First-principles data

- Cd3SbI3 in No. 6: r2SCAN Debye temperature (elastic) 106.5 K